DFT results

When Sn5CdO6 (No. 8) is calculated with DFT (PBEsol), the average nearest-neighbor distance at the 5-coordinate Sn site is 2.450 Å. When HfSn3O8 (No. 6) is calculated with DFT (PBE), the average nearest-neighbor distance at the 5-coordinate Sn site is 2.041 Å.